DFT results

SevenNet-0+D3(BJ) (machine-learned potential) run on CsRbLiSb in P21/m (remark: doubtful: it relaxed to a cell whose proportions differ from the given one's by over 8%; without LO-TO splitting) finished: top zone-centre optical mode = 328 cm-1
PET-OMat-S (machine-learned potential) run on ordered K2S0.5Se0.5 in #123 (remark: without LO-TO splitting) finished: top zone-centre optical mode = 159 cm-1
HSE06 run on Sn3CGe2 in #119 finished: elastic constant C33 = 115.9 GPa, elastic constant C44 = 52.72 GPa, ν_H = 0.251, theoretical Vickers hardness (H_v, empirical model) = 6.498 GPa, longitudinal wave velocity of the polycrystalline aggregate = 4.665 km/s, polycrystalline transverse sound velocity = 2.690 km/s
vdW-DF-cx run on HRhS2 in #31 finished: atomic volume = 15.6 Å³/atom
r2SCAN+D3(BJ) run on Li6SrF8 in #148 finished: average high-frequency dielectric constant = 1.991, polarization-averaged long-wavelength refractive index = 1.411, birefringence (n_e − n_o) = -0.003
HSE06 run on ordered HgSe0.75S0.25 in #38 finished: computed band gap = 0.00 eV
r2SCAN run on Cd5MgS6 in #8 finished: static dielectric constant κ = 8.5
r2SCAN run on NbTa2ZrB4 in #25 finished: a = 3.173 angstrom, lattice constant b = 3.328 angstrom, cell length c = 8.943 angstrom, ρ_calc = 10.36 g/cm³, average nearest-neighbor distance = 2.151 angstrom
r2SCAN run on ordered Mg0.4Cd0.4Hg0.2Se0.2Te0.8 in #8 (remark: without LO-TO splitting) finished: top zone-centre optical mode = 280 cm-1
PBEsol run on Sc2HgSe2Te2 in #5 finished: atomic volume = 31.6 Å³/atom
HSE06 run on NiCoY2B2N2 in #115 (remark: doubtful: it includes the strain energy of another functional's geometry) finished: formation energy = -1.06 eV atom⁻¹
PBEsol run on PbMgCs2Se4 in #121 finished: θ_D from the mean sound velocity = 146.3 K